Simulation summary

## rutile ruthenium(IV) oxide, (100) face, 6.7 Å thick
DFT-PBEsol results
surface energy σ: 1.70 J m-2